Simulation summary

According to ωB97M-V/SMD//B3LYP-D4, the NH3-aided aqueous reaction of water with the InP model cluster In(OH)2(H2O)-PH2 that breaks the In–P bond (hydrolysis reaction, 3 additional explicit waters, etchant concentration 1 mol/L) (remark: this method missed its lab check; the change with temperature is unreliable; the metal has fewer neighbors than in many solids, so may react far more easily than its film; the metal may hold too few waters; ωB97M-V's barriers on metals are below measured ones) has a Gibbs free energy barrier at 80 °C (largest rise from the reactants or any preceding minimum, including off-path minima) of 107.1 kJ mol⁻¹ and a log10 of the Eyring rate constant per bond (s⁻¹) at 80 °C and 1 M etchant of -3.0.
According to r2SCAN meta-GGA, an O atom (bonded to 1 In and 2 Zn; 3.23 Å from the defect) at an O vacancy (charge 0; the missing O was bonded to 2 Ga and 1 Zn; nearest metals Ga at 1.3 Å, Ga at 1.3 Å, Zn at 3.0 Å, Zn at 3.0 Å and Zn at 3.5 Å) in amorphous In-Ga-Zn-O (In:Ga:Zn = 1:3:6) (remark: not checked against measurements; a learned potential made the glass; includes a lasting rearrangement of the glass; with the core hole its sign may differ) has an O 1s binding energy shift without final-state effects, relative to the O average in the defect-free film of -0.67 eV and an initial-state ΔBE(O 1s) vs. the same atom without the defect of -0.23 eV.
According to r2SCAN+rVV10, Mg and Ta co-doped wurtzite AlN (16.7% and 8.33% of cation sites, respectively) (film orientation (0001), -1% biaxial strain, Al36Mg8Ta4N48 simulation cell, one quasi-random structure) has an average Born dynamical charge of N transverse to the c axis of -2.55 e and an average cc component of the Born effective charge tensor of N of -2.72 e.
According to r2SCAN+rVV10//rev-vdW-DF2, an adlayer of SiH on Si-terminated TiSi2(111) in the C54 phase (A = 1.36 nm²) (remark: not checked against measurements; lies above a mixture of thinner and denser layers in rev-vdW-DF2) has an E_form per adsorbate (mean, 4.4 nm⁻², reference states SiH4(g), H2(g)) of -0.31 eV.
According to r2SCAN+rVV10, layered hexagonal (held flat) Al0.75Sc0.25N with Ga on 16.7% of the cation sites (stress-free, one quasi-random Al28Sc12Ga8N48 cell) has a cell volume per cation of 21.60 Å^3 and a c/a of 1.270.
According to r2SCAN-D4//ωB97X-D3(BJ), gaseous Mo(CO)(PF3)⁺ (sextet, cation of: carbonyl(trifluorophosphine)molybdenum) (remark: the doublet is spin-contaminated, so the true gap may differ much; a ground state's spin is unsure) has an electronic energy difference, doublet minus sextet of 0.40 eV.
According to rev-vdW-DF2//r2SCAN+rVV10, SiH2I2 on OH/H-terminated Si(100)-(2×1), one of each per dimer, with the OH groups all on one side of the dimer row (molecular adsorption, coverage 0.85 nm⁻²) (remark: not checked against measurements) has an energy of adsorption, negative when adsorption is favorable of -0.50 eV.
At the r2SCAN+rVV10//rev-vdW-DF2 level, the reaction HCl* + O* → OH* + Cl* on Al-terminated θ-CuAl2(001) (remark: not checked against measurements) shows a ΔE_rxn (species adsorbed separately) of -0.94 eV.
At the HSE06 on r2SCAN geometries level, an O atom (bonded to 1 In, 1 Ga and 1 Zn; 3.18 Å from the defect) at an O vacancy (charge 0; the missing O was bonded to 1 Ga and 2 Zn; nearest metals Ga at 1.4 Å, Zn at 1.6 Å, Zn at 2.4 Å, Zn at 3.2 Å and In at 3.5 Å) in amorphous InGaZnO4 of low density (5.24 g/cm³) (remark: such values missed their lab check; a learned potential made the glass) shows a ¹⁷O C_Q of 5.44 MHz.
According to harmonic transition-state theory on r2SCAN+rVV10//rev-vdW-DF2, CH2C(CH2)CHO(a) → CH2C(CH2)CO(a) + H(a) on the Ru(0001) facet (remark: the same calculation in rev-vdW-DF2 missed its lab check on barriers) has a log10 of the forward rate constant in s⁻¹ at 200 °C of 11.5, a log10 of the forward rate constant in s⁻¹ at 300 °C of 11.8, a log10 of the forward rate constant in s⁻¹ at 400 °C of 12.0 and a log10 of the reverse rate constant in s⁻¹ at 300 °C, per site at unit coverages of 8.4.
At the PBEsol ΔSCF on r2SCAN geometries level, Cl_O-H_i in monoclinic zirconia (P21/c) (charge 0, on the O site with 3 Zr at 2.05 to 2.16 Å, atom: Zr with 6 O at 2.05 to 2.35 Å, 1 H at 2.14 Å and 1 Cl at 2.77 Å, 2.1 Å from the defect) (remark: such values missed their lab check, which had only other elements) shows a Zr 3d core-electron binding energy shift (ΔCEBE) relative to the pristine lattice of 0.12 eV.
According to CCSD(T)//ωB97X-D3(BJ), the process SiCl3(NSi2H6)(g) + e⁻ → SiCl3(g) + NSi2H6⁺(g, rearranged) + 2e⁻ (remark: not checked against measurements) has a thermochemical reaction threshold ΔE(0 K) of 10.82 eV.